Simulation summary

| Compound | Symmetry | Case | Theory | Remark | Magnesium-25 quadrupole coupling constant eQV_zz/h [MHz] | ∫(ρ↑ − ρ↓) dV over the atom's Voronoi cell [electrons] |
|---|---|---|---|---|---|---|
| MgO | Fm-3m, No. 225 | magnesium-site aluminum paired with interstitial hydrogen, charge +1, spin 1/2, about Cs symmetry, nucleus: Mg with 1 H at 1.84 Å and 6 O at 2.03 to 2.43 Å, 1.84 Å from the atom with the most spin | DD-PBE0 on HSE06 geometries | this charge is never the stable one | 3.88 | 0.002 |